Simulation summary

With rev-vdW-DF2, we obtain for CH4* on Si-terminated tetragonal MoSi2(112) with O* preadsorbed at 14.5 nm⁻² (1.24 nm² surface supercell) (remark: the surface itself rearranges; the layer has a lower arrangement that the search missed; may include a further rebuilding of the surface) a d_C–H of the adsorbed species of 1.10 Å.
Calculations on the Al(CH3CH(CH2)CH3)2Cp adsorbate on the (110) face of RhAl terminated by aluminum and rhodium with rev-vdW-DF2 (remark: some starts fell apart, so it may be short-lived) yield a d_C–H of the adsorbed species of 1.14 Å.